We ran HSE06-D3(BJ)//r2SCAN+rVV10 on the reaction SiH3Me → SiH2Me* + H* (SiH3Me = methylsilane) on buckled-dimer p(2×2) phase of the clean (100) face of silicon (1.18 nm² cell) (remark: r2SCAN+rVV10 missed its lab check on barriers; a lower path may exist) and found that its surface reaction barrier starting from the adsorbed state is 0.34 eV and its apparent activation energy relative to the separated reactants is -0.40 eV. We ran ωB97M-V//r2SCAN+rVV10 on the reaction N-H* + HfCl4 → N-HfCl3* + HCl on a-Si3N4 slab terminated by NH2 (4.3 nm⁻²) and NH (4.3 nm⁻²) (1.16 nm² cell) (remark: r2SCAN+rVV10 missed its lab check on barriers; its edge-sharing tetrahedra may be unusually reactive; one patch of a glass that a learned potential made; the slab has a lower form) and found that its surface reaction barrier starting from the adsorbed state is 0.97 eV and its apparent activation energy relative to the separated reactants is -1.33 eV. We ran optB88-vdW//r2SCAN+rVV10 on the reaction SiH4 → SiH3* + H* (opening one of the surface's Si-O bonds) on dried amorphous SiO2, with strained, exposed Si and 1.4 free OH per nm² (1.45 nm² cell) (remark: r2SCAN+rVV10 missed its lab check on barriers; one patch of a glass that a learned potential made; the slab has a lower form) and found that its surface reaction barrier starting from the adsorbed state is 0.44 eV and its apparent activation energy relative to the separated reactants is 0.01 eV. When the reaction Ge2H6(g) → GeH3* + GeH3* (dissociative adsorption; GeH3 goes to the Si atom and GeH3 to the Ge atom) at two bonded surface atoms (bare Si and bare Ge) on otherwise H-saturated Si(110) (1.25 nm² cell) is calculated with HSE06-D3(BJ)//r2SCAN+rVV10 with a ωB97M-V cluster correction (remark: r2SCAN+rVV10 missed its lab check on barriers), the barrier height referenced to the adsorbed state is 0.74 eV, the TS energy vs. separated reactants is 0.15 eV and the energetic span δE, max(E_j − E_i) with state j after state i is 0.74 eV. We ran HSE06-D3(BJ)//r2SCAN+rVV10 on the reaction PH3(g) → PH2* + H* (dissociative adsorption; PH2 goes to the Ge rest atom and H to the Ge adatom) at an adatom and the nearest rest atom (bare Ge and bare Ge) on clean Ge(111)-2×2 adatom surface (1.66 nm² cell) (remark: r2SCAN+rVV10 missed its lab check on barriers) and found that its barrier height referenced to the adsorbed state is 0.40 eV, its TS energy vs. separated reactants is -0.02 eV, its reverse activation energy is 1.10 eV and its energetic span δE, max(E_j − E_i) with state j after state i is 0.40 eV. When the etch step *NbF2 + *F → NbF3(g) (the Nb is an adatom, and takes F from the terrace) on Nb(110) with 3.3 F per nm² on its terrace (1.23 nm² cell) is calculated with r2SCAN+rVV10 (remark: not checked against measurements), the kinetic barrier is 0.73 eV and the transition-state energy relative to the adsorbed products is 0.09 eV. We ran optB88-vdW//r2SCAN+rVV10 on the reaction Hf(NEtMe)4 → HfC12H32N4(H)* (in which the surface's O-H bond parts, with what it took from the surface in brackets; Hf(NEtMe)4 = tetrakis(ethylmethylamido)hafnium) at a full inhibitor layer of aniline (bound by aniline + OH* → C6H6N* + H2O; 4.2 per nm²) on a-HfO2 with an OH site density of 6.7 sites/nm² (1.19 nm² cell) (remark: not checked against measurements; a surface atom is drawn up, over an unknown barrier; an unconfirmed saddle; crowded by its periodic images; one patch of a glass that a learned potential made) and found that its surface reaction barrier starting from the adsorbed state is 1.95 eV. When the reaction SiMe2(C2H4CF3)(NMe2) → SiMe2(C2H4CF3)* + NMe2* (SiMe2(C2H4CF3)(NMe2) = (dimethylamino)dimethyl(3,3,3-trifluoropropyl)silane) on amorphous Al2O3 with 7.2 OH per nm² (1.11 nm² cell) is calculated with rev-vdW-DF2//r2SCAN+rVV10 (remark: r2SCAN+rVV10 missed its lab check on barriers; crowded by its periodic images; one patch of a glass that a learned potential made; other bonds change too; the slab has a lower form), the surface reaction barrier starting from the adsorbed state is 1.51 eV and the apparent activation energy relative to the separated reactants is 0.29 eV.